{"compound": "trigonal CN₂O₂Y₂", "space_group": "P-3m1, No. 164", "system": "(11-20) facet, 7.4 Å film", "method": "GGA-PBEsol", "surface energy σ [J m-2]": 1.02}